DFT results

Task: estimate the r2SCAN result for Ir1 O6 Sr2 Zn1 (P2$_1$/c).
Answer: maximum atomic magnetic moment μ$_{max}$ 1.14 μB, magnetisation μ$_{0M}$ 0.00 T and magnetic energy difference ΔE = E$_{other}$ − E$_{FM}$ (lowest-energy other order) -42 meV per magnetic atom

Task: estimate the r2SCAN result for TiO2-II (Pbcn).
Answer: energy gain on self-trapping of an excess electron 0.24 eV and self-trapped electron level depth 0.79 eV

Task: estimate the r2SCAN result for Be3 Cu2 Mg1(11-21) (P6/mmm).
Answer: surface energy σ 1.88 J/m^2

Q: What does r2SCAN give for Sb1 Sn4 Te2 (R3m)?
A: The modulus of rigidity is 18 GPa and the elastic modulus is 45 GPa.

Experimentally, SiO2 (phase not stated) has a density of 2.66 g/cm³ (specific gravity). Experimentally, SiO2 (α) has a cohesive energy of 1851 kJ/mol (0 K, from formation enthalpies).
Q: What does r2SCAN give for silicon(IV) oxide (SiO$_2$) (Ia-3d)?
A: The calculated density is 1.93 g/cm3, the energy relative to the most stable decomposition products is 22 meV atom⁻¹ and the cohesive energy is 6.45 eV/atom.

Q: What does r2SCAN give for a neutral vacancy on the N sublattice (V$_\text{N}$) in rocksalt chromium(III) nitride (Fm-3m)?
A: The change in net magnetic moment per vacancy is 0.37 μB.

Task: estimate the r2SCAN result for N3 Pt6 Ru3 Ti7(210) (Pm-3m).
Answer: surface energy σ 2.63 J/m^2

Q: What does HSE06 give for Ga2 Li1 Na1 S6 Si6 Zn2 (C2/m)?
A: The calculated band-gap energy is 1.36 eV.